First-principles data

| Compound | Functional | Shortest bond from adsorbate Pt to surface Si [Å] | Shortest bond from adsorbate Pt to surface Pt [Å] | Shortest bond from adsorbate C to surface Si [Å] | Pt-C bond length within the adsorbate [Å] | C-H bond length within the adsorbate [Å] |
|---|---|---|---|---|---|---|
| Pt(CH2) adsorbed at the (011) face of PtSi with Si termination (axis convention b < a < c) | rev-vdW-DF2 | 2.48 | 2.77 | 1.88 | 2.15 | 1.10 |